Relaxed structures from a DFT study of an N vacancy near the interface of pseudomorphic Al0.5Ga0.5N on GaN(0001)

They can include metastable forms and reference structures, such as a clean host or a free molecule. Learned potentials proposed many of the starting structures, and made any amorphous part.

A periodic cell (Al40Ga120N159, charge -2, net moment 1 μB), relaxed in r2SCAN:
319
Lattice="12.7344 0 0 0 11.0283 0 0 0 25.6158" pbc="T T T"
N 1.553 4.642 0.646
N 9.548 1.815 0.694
N 4.814 4.646 0.695
N 7.953 4.562 0.682
N 11.149 4.561 0.729
N 3.185 7.329 0.716
N 6.387 7.344 0.678
N 9.552 7.339 0.73
N 12.709 7.339 0.678
N 1.568 10.014 0.718
N 4.795 10.016 0.672
N 7.964 10.106 0.732
N 11.136 10.103 0.685
N 0.125 1.789 0.763
N 6.248 1.79 0.765
Ga 3.185 3.562 1.069
Ga 11.189 0.91 1.343
Ga 0.044 3.648 1.341
Ga 6.336 3.649 1.342
Ga 9.544 3.652 1.341
Ga 1.58 6.428 1.333
Ga 4.787 6.439 1.346
Ga 7.951 6.404 1.335
Ga 11.148 6.407 1.348
Ga 3.188 9.157 1.346
Ga 6.376 9.169 1.345
Ga 12.71 9.163 1.345
Ga 1.862 0.808 1.406
Ga 4.505 0.807 1.396
Ga 7.913 0.917 1.356
Ga 9.555 9.188 1.355
N 3.182 3.619 3.181
N 7.961 0.904 3.307
N 11.14 0.902 3.299
N 0.001 3.658 3.297
N 6.369 3.658 3.298
N 9.548 3.659 3.299
N 1.59 6.414 3.292
N 4.776 6.417 3.3
N 7.958 6.413 3.294
N 11.142 6.414 3.302
N 3.185 9.166 3.309
N 6.369 9.166 3.305
N 9.552 9.176 3.308
N 12.727 9.165 3.305
N 1.58 0.887 3.365
N 4.786 0.886 3.36
Ga 0.001 1.819 3.929
Ga 3.184 1.821 3.933
Ga 6.364 1.82 3.931
Ga 9.551 1.821 3.929
Ga 1.62 4.555 3.881
Ga 4.747 4.555 3.877
Ga 7.954 4.576 3.93
Ga 11.147 4.574 3.926
Ga 0.001 7.327 3.935
Ga 3.182 7.329 3.93
Ga 6.367 7.328 3.935
Ga 9.549 7.334 3.929
Ga 1.589 10.079 3.948
Ga 7.955 10.094 3.935
Ga 11.145 10.095 3.938
Ga 4.776 10.081 3.952
N 3.183 1.828 5.901
N 6.371 1.826 5.897
N 9.55 1.823 5.891
N 12.728 1.826 5.897
N 1.598 4.576 5.862
N 4.767 4.575 5.86
N 7.958 4.582 5.89
N 11.142 4.581 5.888
N 3.182 7.334 5.891
N 6.367 7.335 5.894
N 9.549 7.339 5.89
N 12.733 7.335 5.893
N 1.591 10.085 5.907
N 4.774 10.086 5.91
N 7.957 10.095 5.895
N 11.142 10.096 5.897
Ga 1.589 0.905 6.517
Ga 4.775 0.906 6.518
Ga 7.958 0.908 6.526
Ga 11.142 0.908 6.525
Ga 0.005 3.665 6.512
Ga 3.183 3.664 6.518
Ga 6.359 3.665 6.513
Ga 9.55 3.662 6.52
Ga 1.592 6.409 6.511
Ga 4.773 6.409 6.511
Ga 7.959 6.418 6.523
Ga 11.14 6.417 6.522
Ga 3.182 9.169 6.533
Ga 6.368 9.173 6.529
Ga 9.549 9.177 6.525
Ga 12.732 9.172 6.528
N 1.59 0.909 8.485
N 4.775 0.909 8.482
N 7.959 0.91 8.488
N 11.141 0.91 8.486
N 0.001 3.669 8.479
N 3.183 3.669 8.48
N 6.364 3.669 8.48
N 9.55 3.667 8.481
N 1.591 6.421 8.476
N 4.775 6.421 8.478
N 7.959 6.424 8.482
N 11.14 6.424 8.485
N 3.182 9.178 8.493
N 6.368 9.18 8.487
N 9.55 9.181 8.487
N 12.732 9.18 8.487
Ga -0.001 1.831 9.112
Ga 3.184 1.83 9.109
Ga 6.364 1.831 9.112
Ga 9.551 1.831 9.115
Ga 1.592 4.587 9.112
Ga 4.773 4.586 9.115
Ga 7.958 4.586 9.111
Ga 11.141 4.585 9.113
Ga 0.001 7.342 9.112
Ga 3.181 7.338 9.114
Ga 6.366 7.342 9.112
Ga 9.549 7.343 9.117
Ga 1.589 10.1 9.116
Ga 4.776 10.102 9.114
Ga 7.957 10.1 9.118
Ga 11.142 10.102 9.116
N 3.184 1.837 11.072
N 6.363 1.835 11.078
N 9.551 1.837 11.075
N 12.73 1.835 11.078
N 1.592 4.594 11.073
N 4.771 4.591 11.079
N 7.959 4.593 11.072
N 11.138 4.591 11.078
N 0 7.35 11.074
N 3.179 7.346 11.079
N 6.367 7.35 11.074
N 9.546 7.348 11.081
N 1.587 10.105 11.081
N 4.776 10.108 11.075
N 7.955 10.105 11.082
N 11.142 10.108 11.076
Ga 1.591 0.918 11.701
Ga 4.771 0.916 11.711
Ga 7.958 0.918 11.703
Ga 11.139 0.916 11.713
Ga -0.001 3.675 11.702
Ga 3.179 3.672 11.712
Ga 6.367 3.675 11.702
Ga 9.547 3.673 11.713
Ga 1.588 6.429 11.713
Ga 4.775 6.431 11.703
Ga 7.955 6.429 11.713
Ga 11.142 6.431 11.702
Ga 3.183 9.188 11.7
Ga 6.363 9.187 11.713
Ga 9.55 9.189 11.705
Ga 12.73 9.187 11.713
N 1.623 0.941 13.66
N 4.743 0.905 13.685
N 7.99 0.941 13.662
N 11.11 0.904 13.686
N 0.031 3.698 13.661
N 3.151 3.662 13.685
N 6.399 3.698 13.661
N 9.518 3.661 13.686
N 1.559 6.419 13.686
N 7.927 6.418 13.686
N 4.807 6.456 13.662
N 11.173 6.455 13.661
N 3.215 9.213 13.66
N 6.335 9.176 13.686
N 9.582 9.213 13.663
N 12.701 9.176 13.686
Ga 0 1.842 14.273
Al 3.183 1.842 14.261
Ga 6.368 1.842 14.273
Al 9.55 1.842 14.264
Al 1.59 4.599 14.261
Ga 4.777 4.6 14.273
Al 7.959 4.599 14.262
Ga 11.143 4.6 14.273
Ga 3.184 7.359 14.272
Al 6.367 7.357 14.262
Ga 9.551 7.357 14.275
Al 12.732 7.357 14.262
Ga 1.593 10.114 14.273
Al 4.774 10.114 14.262
Ga 7.96 10.115 14.276
Al 11.142 10.114 14.264
N 3.149 1.828 16.159
N 9.516 1.827 16.162
N 0.028 1.863 16.235
N 6.397 1.863 16.235
N 1.556 4.585 16.159
N 4.806 4.622 16.235
N 7.926 4.585 16.159
N 11.17 4.622 16.235
N 6.335 7.345 16.159
N 12.698 7.344 16.159
N 3.212 7.382 16.234
N 9.579 7.379 16.237
N 1.62 10.137 16.236
N 4.741 10.1 16.159
N 7.988 10.137 16.239
N 11.108 10.1 16.162
Al 1.594 0.932 16.798
Ga 4.767 0.924 16.803
Al 7.962 0.932 16.803
Ga 11.133 0.924 16.807
Al 0.001 3.686 16.796
Ga 3.174 3.682 16.8
Al 6.373 3.687 16.797
Ga 9.542 3.68 16.805
Ga 1.582 6.441 16.797
Al 4.779 6.449 16.793
Ga 7.95 6.438 16.803
Al 11.145 6.445 16.799
Al 3.187 9.206 16.801
Ga 6.358 9.198 16.805
Al 9.554 9.203 16.802
Ga 12.726 9.198 16.805
N 1.626 0.956 18.69
N 7.993 0.955 18.697
N 0.03 3.706 18.687
N 6.406 3.706 18.688
N 4.812 6.475 18.683
N 11.176 6.467 18.692
N 3.218 9.232 18.695
N 9.585 9.225 18.696
N 4.742 0.917 18.761
N 11.11 0.915 18.768
N 3.15 3.676 18.759
N 9.518 3.669 18.765
N 1.556 6.435 18.753
N 7.926 6.427 18.762
N 6.333 9.191 18.766
N 12.701 9.191 18.766
Al 9.545 1.848 19.343
Ga 0.01 1.855 19.342
Al 3.178 1.852 19.331
Ga 6.371 1.855 19.342
Al 1.578 4.613 19.317
Ga 4.791 4.62 19.318
Al 7.954 4.605 19.334
Ga 11.149 4.612 19.335
Ga 3.19 7.375 19.327
Al 6.364 7.368 19.33
Ga 9.557 7.37 19.337
Al 12.727 7.367 19.331
Ga 1.599 10.135 19.343
Al 4.769 10.128 19.341
Ga 7.967 10.13 19.341
Al 11.136 10.123 19.34
N 3.147 1.847 21.216
N 9.514 1.83 21.234
N 1.535 4.605 21.195
N 7.924 4.588 21.223
N 6.336 7.356 21.217
N 12.692 7.355 21.218
N 4.737 10.12 21.233
N 11.104 10.109 21.228
N 0.038 1.87 21.302
N 6.39 1.869 21.302
N 4.824 4.644 21.266
N 11.17 4.628 21.293
N 3.214 7.394 21.282
N 9.581 7.387 21.295
N 7.991 10.148 21.299
N 1.623 10.158 21.304
Ga 3.173 3.723 21.81
Ga 4.747 0.946 21.898
Al 7.956 0.94 21.885
Ga 11.139 0.933 21.885
Al 1.613 0.954 21.898
Al 0.003 3.694 21.867
Al 6.371 3.693 21.868
Ga 9.54 3.684 21.874
Ga 7.947 6.442 21.868
Ga 1.578 6.453 21.856
Al 4.783 6.462 21.855
Al 11.146 6.451 21.868
Al 3.187 9.214 21.87
Ga 6.357 9.207 21.869
Al 9.555 9.21 21.873
Ga 12.724 9.207 21.871
N 3.146 3.772 23.723
N 4.819 6.495 23.739
N 11.12 0.917 23.841
N 1.671 0.985 23.802
N 7.981 0.958 23.778
N 0.035 3.705 23.753
N 6.402 3.703 23.754
N 9.516 3.662 23.825
N 7.923 6.42 23.822
N 1.547 6.455 23.802
N 11.176 6.462 23.758
N 3.218 9.228 23.753
N 6.333 9.195 23.816
N 9.586 9.223 23.764
N 12.697 9.194 23.818
N 4.698 0.942 23.867
Al 9.546 1.842 24.417
Ga 0.038 1.852 24.438
Ga 6.34 1.851 24.439
Al 1.575 4.639 24.379
Ga 4.791 4.642 24.375
Al 7.951 4.594 24.406
Ga 11.151 4.6 24.4
Ga 3.188 7.373 24.389
Al 6.366 7.372 24.403
Ga 9.555 7.361 24.399
Al 12.725 7.371 24.404
Ga 1.604 10.131 24.408
Al 4.762 10.123 24.415
Ga 7.961 10.125 24.404
Al 11.141 10.12 24.41
Al 3.182 2.013 24.457

A periodic cell (Al40Ga120N159, charge -1), relaxed in r2SCAN:
319
Lattice="12.7344 0 0 0 11.0283 0 0 0 25.6158" pbc="T T T"
N 6.418 1.832 0.7
N 9.534 1.838 0.683
N 12.649 1.878 0.725
N 7.92 4.585 0.686
N 11.1 4.629 0.734
N 1.504 4.676 0.682
N 6.342 7.3 0.689
N 3.167 7.376 0.739
N 9.536 7.356 0.732
N 12.724 7.419 0.694
N 4.812 10.042 0.651
N 7.964 10.091 0.723
N 11.136 10.122 0.688
N 4.657 4.504 0.77
N 1.627 10.259 0.769
Ga 4.669 0.964 1.066
Ga 7.957 0.908 1.347
Ga 11.113 0.926 1.346
Ga 6.317 3.653 1.343
Ga 9.514 3.674 1.336
Ga 7.94 6.414 1.342
Ga 1.565 6.472 1.349
Ga 3.192 9.241 1.344
Ga 6.363 9.156 1.333
Ga 0.026 9.271 1.346
Ga 1.644 1.223 1.409
Ga 2.938 3.512 1.403
Ga 12.694 3.71 1.352
Ga 4.73 6.386 1.353
Ga 11.145 6.469 1.353
Ga 9.559 9.194 1.352
N 4.723 0.944 3.189
N 7.94 0.921 3.304
N 11.116 0.93 3.31
N 6.347 3.684 3.303
N 9.528 3.682 3.3
N 12.709 3.695 3.317
N 4.761 6.442 3.309
N 7.943 6.436 3.304
N 11.131 6.449 3.311
N 1.571 6.453 3.312
N 3.171 9.203 3.304
N 6.355 9.194 3.295
N 9.543 9.198 3.309
N 12.72 9.208 3.306
N 1.559 0.932 3.371
N 3.156 3.708 3.371
Ga 6.315 1.83 3.877
Ga 9.524 1.846 3.935
Ga 3.169 1.851 3.935
Ga 12.707 1.855 3.949
Ga 4.755 4.604 3.932
Ga 7.935 4.596 3.93
Ga 11.118 4.608 3.933
Ga 3.171 7.368 3.929
Ga 6.349 7.361 3.928
Ga 9.534 7.36 3.932
Ga 12.72 7.374 3.936
Ga 1.58 10.126 3.931
Ga 7.943 10.114 3.926
Ga 11.132 10.123 3.939
Ga 4.759 10.152 3.88
Ga 1.565 4.618 3.955
N 3.175 1.845 5.907
N 6.346 1.84 5.864
N 9.533 1.846 5.897
N 12.712 1.852 5.912
N 1.569 4.61 5.916
N 4.767 4.606 5.902
N 7.943 4.601 5.894
N 11.123 4.606 5.897
N 3.173 7.361 5.895
N 6.354 7.36 5.892
N 9.536 7.359 5.895
N 12.719 7.364 5.9
N 1.58 10.113 5.902
N 4.765 10.125 5.865
N 7.948 10.115 5.89
N 11.13 10.118 5.901
Ga 1.578 0.927 6.517
Ga 4.764 0.925 6.517
Ga 7.935 0.927 6.509
Ga 11.124 0.928 6.528
Ga 3.171 3.685 6.517
Ga 6.351 3.674 6.512
Ga 9.534 3.684 6.523
Ga 12.714 3.688 6.534
Ga 1.579 6.448 6.527
Ga 4.763 6.44 6.522
Ga 7.943 6.439 6.519
Ga 11.128 6.442 6.525
Ga 3.178 9.203 6.512
Ga 6.349 9.202 6.507
Ga 9.537 9.197 6.523
Ga 12.724 9.2 6.527
N 1.581 0.924 8.486
N 4.768 0.923 8.481
N 7.947 0.924 8.477
N 11.13 0.923 8.488
N 3.174 3.682 8.483
N 6.358 3.676 8.48
N 9.541 3.681 8.484
N 12.722 3.683 8.495
N 1.583 6.442 8.488
N 4.767 6.439 8.487
N 7.949 6.437 8.481
N 11.133 6.438 8.488
N 3.178 9.197 8.481
N 6.357 9.196 8.474
N 9.541 9.194 8.486
N 12.725 9.196 8.488
Ga 3.176 1.843 9.107
Ga 6.357 1.84 9.113
Ga 9.539 1.842 9.11
Ga 12.724 1.841 9.115
Ga 1.585 4.602 9.112
Ga 4.766 4.598 9.109
Ga 7.949 4.599 9.109
Ga 11.13 4.6 9.119
Ga 3.176 7.359 9.113
Ga 6.36 7.359 9.108
Ga 9.54 7.356 9.114
Ga 12.726 7.358 9.115
Ga 1.585 10.114 9.111
Ga 4.769 10.115 9.11
Ga 7.947 10.114 9.108
Ga 11.134 10.114 9.114
N 3.182 1.84 11.069
N 6.361 1.837 11.076
N 9.548 1.84 11.07
N 12.728 1.838 11.078
N 1.59 4.598 11.072
N 4.77 4.595 11.074
N 7.956 4.597 11.069
N 11.135 4.596 11.08
N 3.177 7.353 11.076
N 6.366 7.355 11.068
N 9.544 7.352 11.077
N 12.732 7.354 11.074
N 1.586 10.109 11.076
N 4.774 10.111 11.07
N 7.952 10.109 11.073
N 11.14 10.111 11.073
Ga 1.59 0.921 11.7
Ga 4.769 0.919 11.71
Ga 7.956 0.92 11.7
Ga 11.137 0.919 11.711
Ga 3.178 3.676 11.71
Ga 6.364 3.678 11.7
Ga 9.544 3.676 11.712
Ga 12.732 3.678 11.701
Ga 1.587 6.433 11.712
Ga 4.774 6.435 11.698
Ga 7.953 6.433 11.71
Ga 11.14 6.435 11.704
Ga 3.182 9.192 11.701
Ga 6.362 9.19 11.71
Ga 9.548 9.192 11.7
Ga 12.729 9.19 11.712
N 1.625 0.936 13.655
N 4.746 0.898 13.679
N 7.993 0.935 13.655
N 11.114 0.899 13.68
N 0.033 3.693 13.657
N 3.153 3.656 13.679
N 6.4 3.693 13.655
N 9.521 3.656 13.68
N 1.562 6.413 13.681
N 4.808 6.449 13.653
N 7.929 6.413 13.678
N 11.176 6.45 13.658
N 3.217 9.206 13.656
N 6.338 9.169 13.679
N 9.585 9.206 13.655
N 12.705 9.17 13.68
Ga 0.004 1.837 14.274
Al 3.186 1.836 14.26
Ga 6.371 1.837 14.272
Al 9.554 1.836 14.261
Al 1.594 4.593 14.262
Ga 4.778 4.594 14.271
Al 7.962 4.593 14.26
Ga 11.146 4.594 14.275
Ga 3.187 7.35 14.273
Al 6.369 7.348 14.259
Al 0.003 7.35 14.263
Ga 9.554 7.351 14.274
Ga 1.595 10.108 14.273
Al 4.778 10.106 14.26
Ga 7.963 10.107 14.271
Al 11.146 10.107 14.261
N 3.157 1.814 16.155
N 9.527 1.815 16.155
N 0.037 1.851 16.232
N 6.405 1.851 16.23
N 1.564 4.571 16.157
N 4.81 4.607 16.229
N 7.933 4.571 16.154
N 11.18 4.607 16.234
N 6.34 7.325 16.154
N 12.708 7.328 16.159
N 3.219 7.362 16.231
N 9.587 7.364 16.232
N 1.627 10.122 16.23
N 4.749 10.083 16.155
N 7.997 10.12 16.229
N 11.117 10.086 16.157
Al 1.604 0.916 16.799
Ga 4.775 0.908 16.801
Al 7.974 0.915 16.794
Ga 11.144 0.909 16.806
Al 0.012 3.673 16.804
Ga 3.182 3.666 16.804
Al 6.378 3.676 16.796
Ga 9.55 3.667 16.804
Ga 1.59 6.422 16.809
Al 4.785 6.429 16.799
Ga 7.958 6.423 16.804
Al 11.155 6.431 16.802
Ga 0 9.181 16.807
Al 3.192 9.185 16.796
Ga 6.368 9.177 16.799
Al 9.564 9.187 16.799
N 1.639 0.932 18.689
N 8.012 0.93 18.683
N 0.047 3.688 18.698
N 6.411 3.695 18.685
N 4.818 6.442 18.691
N 11.189 6.447 18.694
N 3.224 9.199 18.686
N 9.601 9.202 18.69
N 4.758 0.889 18.757
N 11.127 0.893 18.763
N 3.161 3.648 18.76
N 9.53 3.651 18.76
N 1.569 6.404 18.767
N 7.938 6.406 18.76
N 6.35 9.157 18.753
N 12.716 9.165 18.764
Ga 0.026 1.833 19.347
Al 3.192 1.826 19.332
Ga 6.396 1.839 19.32
Al 9.562 1.828 19.332
Al 1.601 4.581 19.346
Ga 4.789 4.588 19.343
Al 7.965 4.584 19.335
Ga 11.162 4.593 19.341
Al 0.007 7.344 19.341
Ga 3.202 7.347 19.341
Al 6.371 7.335 19.335
Ga 9.569 7.349 19.339
Ga 1.612 10.11 19.343
Al 4.782 10.087 19.319
Ga 7.979 10.104 19.33
Al 11.152 10.099 19.338
N 3.173 1.802 21.218
N 9.539 1.81 21.219
N 1.576 4.559 21.238
N 7.935 4.564 21.223
N 6.339 7.307 21.223
N 12.713 7.329 21.23
N 4.756 10.053 21.198
N 11.125 10.08 21.226
N 0.059 1.846 21.307
N 6.433 1.854 21.267
N 4.809 4.594 21.302
N 11.187 4.608 21.298
N 3.227 7.357 21.297
N 9.594 7.361 21.296
N 1.641 10.128 21.302
N 8.006 10.114 21.285
Ga 4.81 0.885 21.812
Al 1.633 0.921 21.898
Al 7.987 0.91 21.858
Ga 11.155 0.906 21.873
Ga 3.187 3.638 21.902
Al 0.018 3.671 21.879
Al 6.381 3.668 21.869
Ga 9.553 3.662 21.872
Ga 1.595 6.418 21.878
Al 4.786 6.415 21.883
Ga 7.961 6.415 21.872
Al 11.162 6.432 21.876
Ga 0.013 9.185 21.884
Al 3.201 9.182 21.871
Ga 6.375 9.163 21.86
Al 9.572 9.185 21.87
N 4.839 0.834 23.725
N 8.033 0.921 23.744
N 11.132 0.896 23.821
N 1.687 0.959 23.802
N 9.521 3.65 23.826
N 0.037 3.697 23.763
N 6.402 3.688 23.759
N 1.565 6.407 23.826
N 4.808 6.422 23.777
N 7.936 6.397 23.825
N 11.192 6.458 23.768
N 6.363 9.128 23.81
N 3.228 9.203 23.759
N 9.608 9.203 23.76
N 12.728 9.184 23.839
N 3.154 3.595 23.873
Ga 0.027 1.845 24.412
Ga 6.413 1.823 24.376
Al 9.567 1.828 24.406
Al 1.588 4.584 24.424
Ga 4.763 4.558 24.441
Al 7.952 4.579 24.408
Ga 11.151 4.599 24.403
Al 6.366 7.317 24.411
Ga 9.561 7.35 24.399
Al 0.011 7.362 24.415
Ga 3.192 7.351 24.408
Ga 1.628 10.141 24.441
Al 4.807 10.067 24.382
Ga 7.978 10.097 24.391
Al 11.156 10.11 24.409
Al 3.331 1.745 24.453

A periodic cell (Al40Ga120N159, net moment 1 μB), relaxed in r2SCAN:
319
Lattice="12.7344 0 0 0 11.0283 0 0 0 25.6158" pbc="T T T"
N 0.085 1.81 0.746
N 6.288 1.814 0.746
N 9.549 1.825 0.69
N 1.577 4.61 0.666
N 4.799 4.623 0.712
N 7.955 4.577 0.682
N 11.149 4.575 0.729
N 3.185 7.339 0.722
N 9.552 7.345 0.729
N 12.723 7.341 0.68
N 6.374 7.351 0.68
N 1.582 10.057 0.72
N 4.777 10.067 0.676
N 7.96 10.109 0.729
N 11.139 10.104 0.684
Ga 3.189 3.63 1.227
Ga 11.167 0.909 1.341
Ga 0.024 3.663 1.349
Ga 6.358 3.666 1.349
Ga 9.546 3.663 1.341
Ga 1.585 6.43 1.338
Ga 7.952 6.418 1.337
Ga 11.147 6.42 1.35
Ga 3.187 9.171 1.35
Ga 6.369 9.181 1.343
Ga 12.716 9.172 1.343
Ga 1.739 0.863 1.37
Ga 4.622 0.871 1.354
Ga 7.935 0.918 1.353
Ga 4.785 6.444 1.352
Ga 9.555 9.19 1.353
N 3.182 3.651 3.239
N 1.593 0.908 3.327
N 4.768 0.91 3.315
N 7.957 0.915 3.304
N 11.141 0.912 3.297
N 0.001 3.669 3.302
N 6.368 3.67 3.301
N 9.548 3.669 3.299
N 1.589 6.424 3.296
N 4.776 6.428 3.304
N 7.956 6.425 3.296
N 11.142 6.426 3.304
N 3.183 9.179 3.305
N 6.364 9.182 3.301
N 9.551 9.186 3.306
N 12.729 9.179 3.301
Ga -0.001 1.831 3.93
Ga 3.181 1.835 3.944
Ga 6.362 1.832 3.928
Ga 9.55 1.831 3.932
Ga 1.602 4.58 3.913
Ga 4.764 4.58 3.909
Ga 7.957 4.589 3.935
Ga 11.143 4.586 3.932
Ga -0.001 7.342 3.937
Ga 3.181 7.342 3.934
Ga 6.367 7.344 3.937
Ga 9.549 7.345 3.932
Ga 1.59 10.094 3.94
Ga 4.772 10.098 3.941
Ga 7.956 10.103 3.935
Ga 11.143 10.103 3.938
N 3.182 1.836 5.899
N 6.365 1.833 5.889
N 9.549 1.832 5.89
N 12.732 1.833 5.891
N 1.595 4.587 5.878
N 4.77 4.587 5.876
N 7.957 4.59 5.892
N 11.142 4.589 5.89
N -0.001 7.345 5.894
N 3.182 7.346 5.892
N 6.366 7.346 5.893
N 9.549 7.347 5.891
N 1.59 10.101 5.897
N 4.773 10.102 5.896
N 7.957 10.104 5.892
N 11.141 10.104 5.895
Ga 1.589 0.913 6.525
Ga 4.774 0.914 6.525
Ga 7.956 0.915 6.524
Ga 11.141 0.915 6.525
Ga 0.001 3.671 6.52
Ga 3.183 3.673 6.525
Ga 6.362 3.671 6.519
Ga 9.55 3.67 6.523
Ga 1.591 6.424 6.52
Ga 4.773 6.423 6.52
Ga 7.958 6.428 6.525
Ga 11.14 6.427 6.525
Ga 3.182 9.182 6.529
Ga 6.366 9.184 6.527
Ga 9.549 9.185 6.526
Ga 12.732 9.183 6.527
N 1.589 0.915 8.485
N 4.774 0.915 8.482
N 7.957 0.916 8.484
N 11.141 0.916 8.482
N -0.001 3.673 8.481
N 3.182 3.674 8.482
N 6.364 3.673 8.48
N 9.549 3.672 8.48
N 1.59 6.428 8.479
N 4.774 6.428 8.481
N 7.958 6.43 8.482
N 11.14 6.429 8.484
N 3.182 9.186 8.487
N 6.366 9.187 8.483
N 9.549 9.187 8.485
N 12.732 9.186 8.483
Ga 3.183 1.836 9.114
Ga 6.364 1.835 9.116
Ga 9.55 1.836 9.115
Ga 12.732 1.835 9.116
Ga 1.591 4.592 9.115
Ga 4.773 4.591 9.117
Ga 7.958 4.592 9.113
Ga 11.14 4.591 9.116
Ga 0 7.348 9.114
Ga 3.181 7.346 9.116
Ga 6.366 7.349 9.114
Ga 9.548 7.348 9.118
Ga 1.589 10.105 9.118
Ga 4.775 10.107 9.116
Ga 7.956 10.106 9.118
Ga 11.142 10.107 9.116
N 3.184 1.838 11.071
N 6.363 1.836 11.076
N 9.551 1.838 11.071
N 12.73 1.836 11.076
N 1.592 4.595 11.072
N 4.771 4.593 11.077
N 7.959 4.595 11.07
N 11.139 4.592 11.076
N 3.179 7.349 11.076
N 9.547 7.35 11.077
N 0.001 7.352 11.071
N 6.367 7.352 11.071
N 1.587 10.107 11.077
N 4.776 10.11 11.072
N 7.955 10.107 11.077
N 11.143 10.11 11.072
Ga 1.591 0.919 11.703
Ga 4.772 0.917 11.714
Ga 7.959 0.919 11.704
Ga 11.139 0.917 11.714
Ga -0.001 3.676 11.704
Ga 3.18 3.674 11.714
Ga 6.367 3.676 11.704
Ga 9.547 3.674 11.713
Ga 1.588 6.431 11.714
Ga 4.775 6.433 11.704
Ga 7.955 6.431 11.713
Ga 11.142 6.433 11.703
Ga 3.183 9.19 11.703
Ga 6.364 9.188 11.714
Ga 9.55 9.19 11.704
Ga 12.73 9.188 11.714
N 1.622 0.939 13.658
N 4.743 0.903 13.682
N 7.989 0.939 13.658
N 11.11 0.903 13.682
N 0.03 3.696 13.658
N 3.151 3.66 13.682
N 6.398 3.696 13.658
N 9.518 3.66 13.681
N 1.559 6.417 13.682
N 7.926 6.417 13.681
N 4.806 6.454 13.658
N 11.173 6.453 13.657
N 3.214 9.211 13.658
N 6.335 9.174 13.682
N 9.581 9.21 13.658
N 12.702 9.174 13.682
Ga 0 1.841 14.274
Al 3.183 1.84 14.263
Ga 6.367 1.841 14.275
Al 9.55 1.84 14.263
Al 1.591 4.597 14.262
Ga 4.776 4.598 14.274
Al 7.958 4.597 14.262
Ga 11.142 4.598 14.274
Ga 3.184 7.356 14.274
Al 6.367 7.355 14.262
Ga 9.551 7.355 14.274
Al 12.733 7.355 14.262
Ga 1.592 10.112 14.275
Al 4.774 10.112 14.262
Ga 7.959 10.112 14.275
Al 11.142 10.112 14.263
N 3.15 1.823 16.159
N 9.517 1.823 16.159
N 0.028 1.859 16.234
N 6.396 1.859 16.234
N 1.557 4.58 16.159
N 4.804 4.617 16.234
N 7.926 4.58 16.158
N 11.171 4.616 16.234
N 6.334 7.338 16.158
N 12.699 7.338 16.158
N 3.212 7.375 16.233
N 9.579 7.374 16.234
N 1.62 10.131 16.235
N 4.741 10.095 16.159
N 7.988 10.131 16.235
N 11.108 10.095 16.16
Al 1.595 0.926 16.799
Ga 4.767 0.919 16.804
Al 7.963 0.926 16.8
Ga 11.133 0.919 16.805
Al 0.002 3.682 16.798
Ga 3.175 3.676 16.802
Al 6.372 3.682 16.798
Ga 9.542 3.675 16.804
Ga 1.582 6.434 16.8
Al 4.779 6.441 16.796
Ga 7.95 6.433 16.803
Al 11.145 6.44 16.798
Al 3.187 9.199 16.8
Ga 6.358 9.191 16.804
Al 9.554 9.197 16.8
Ga 12.725 9.191 16.804
N 1.626 0.947 18.695
N 7.993 0.946 18.696
N 0.032 3.7 18.692
N 6.404 3.701 18.692
N 4.811 6.463 18.689
N 11.176 6.459 18.692
N 3.217 9.22 18.695
N 9.585 9.217 18.694
N 4.742 0.908 18.765
N 11.11 0.907 18.766
N 3.151 3.665 18.764
N 9.518 3.662 18.764
N 1.558 6.423 18.759
N 7.926 6.42 18.762
N 6.334 9.18 18.765
N 12.702 9.18 18.765
Ga 0.007 1.848 19.337
Al 3.178 1.843 19.332
Ga 6.374 1.848 19.335
Al 9.546 1.841 19.337
Al 1.582 4.602 19.325
Ga 4.787 4.609 19.325
Al 7.955 4.598 19.333
Ga 11.149 4.605 19.334
Ga 3.19 7.364 19.329
Al 6.364 7.357 19.33
Ga 9.557 7.363 19.334
Al 12.728 7.357 19.331
Ga 1.598 10.122 19.337
Al 4.77 10.115 19.335
Ga 7.967 10.121 19.336
Al 11.136 10.114 19.335
N 3.148 1.831 21.228
N 9.515 1.822 21.231
N 1.548 4.588 21.215
N 7.924 4.58 21.225
N 6.334 7.342 21.221
N 12.695 7.341 21.222
N 4.739 10.102 21.231
N 11.105 10.098 21.228
N 0.035 1.861 21.302
N 6.394 1.861 21.301
N 4.814 4.627 21.285
N 11.173 4.619 21.295
N 3.214 7.38 21.289
N 9.581 7.377 21.295
N 1.622 10.141 21.302
N 7.991 10.137 21.298
Ga 3.175 3.698 21.833
Al 1.601 0.933 21.874
Ga 4.762 0.926 21.869
Al 7.961 0.929 21.874
Ga 11.135 0.921 21.873
Al 0.003 3.685 21.866
Al 6.373 3.686 21.866
Ga 9.541 3.677 21.868
Ga 1.58 6.441 21.858
Al 4.782 6.449 21.859
Ga 7.95 6.434 21.865
Al 11.146 6.442 21.866
Al 3.187 9.2 21.865
Ga 6.36 9.194 21.865
Al 9.555 9.199 21.868
Ga 12.723 9.193 21.865
N 7.987 0.948 23.771
N 11.116 0.907 23.835
N 1.651 0.96 23.789
N 0.036 3.699 23.759
N 3.15 3.705 23.788
N 6.403 3.699 23.759
N 9.517 3.658 23.825
N 1.553 6.429 23.814
N 7.924 6.416 23.823
N 4.815 6.471 23.751
N 11.177 6.456 23.76
N 3.219 9.216 23.755
N 6.331 9.182 23.82
N 9.586 9.216 23.763
N 12.699 9.18 23.821
N 4.72 0.919 23.852
Ga 0.016 1.848 24.413
Ga 6.362 1.849 24.413
Al 9.548 1.839 24.408
Al 3.186 1.91 24.36
Al 1.578 4.615 24.391
Ga 4.794 4.623 24.384
Al 7.956 4.594 24.401
Ga 11.148 4.599 24.394
Ga 3.188 7.36 24.389
Al 6.366 7.361 24.4
Ga 9.555 7.357 24.394
Al 12.728 7.358 24.4
Ga 1.6 10.109 24.397
Al 4.766 10.107 24.404
Ga 7.963 10.117 24.396
Al 11.14 10.112 24.404
